Computed values

| compound | system | method | remark | result |
|---|---|---|---|---|
| InGaZnO4 in a low-density amorphous state at 5.53 g/cm³ | In atom (neighbours O at 2.08, 2.16, 2.17, 2.22, 2.27 and 2.30 Å; nearest metal Zn at 3.01 Å; 4.14 Å from the defect) at an O vacancy with one H 2.1 Å away (charge 0; as H on metal; the missing O was bonded to 2 In and 1 Zn; the metals nearest to the vacant site are In at 2.1 Å, In at 2.1 Å, Zn at 2.4 Å, Zn at 3.6 Å and Zn at 3.6 Å) | LAK on r²SCAN geometries | a learned potential made the glass; the structure isn't a minimum in HSE06; it may ionize in a larger cell; this form is never the stable one in HSE06 | integrated s spin density within the atom's PAW sphere 0.005 electrons; p spin population ρp inside the atom's PAW sphere 0.003 electrons; spin-up minus spin-down d occupation in the atom's PAW sphere 0.001 electrons |
| amorphous In-Ga-Zn oxide (In:Ga:Zn = 2:3:1) | H atom (neighbours In at 1.94 Å (which has 5 O), In at 2.08 Å (4 O); nearest O at 2.59 and 2.65 Å) at an O vacancy holding one H (charge 0; as H on metal; the missing O was bonded to 3 In; nearest metals In at 2.0 Å, In at 2.1 Å, Ga at 2.4 Å, In at 2.6 Å and Ga at 3.1 Å) | HSE06 on r²SCAN geometries | a learned potential made the glass; it may ionize in a larger cell; this form is never the stable one in HSE06 | integrated s spin density within the atom's PAW sphere 0.010 electrons |